With rVV10, we obtain for a neutral S-on-Ge antisite in GeSH2 in Cm (36 atoms per supercell, pure elements as reference) (remark: doubtful: it relaxed to a cell whose proportions differ from the given one's by over 8%) an energy of formation of 2.09 eV.
Calculations on Ti substituting for Mg in antifluorite Mg2Ge in Fm-3m (1 in 32) with r2SCAN meta-GGA yield a total magnetic moment per cell of 2 μB and a largest local magnetic moment (spin contribution) of 1.396 μB.